PET-MAD-S 1.6+D3(BJ) (machine-learned potential) predicts that In2GeSiO7 (Cm, #8) (-0.75% biaxial strain in the (001) plane) has a mean atomic volume of 12.3 Å3/atom.
HSE06@PBE predicts that InAl5As6 (Pmm2, #25) has a calculated minimum direct energy gap of 1.938 eV.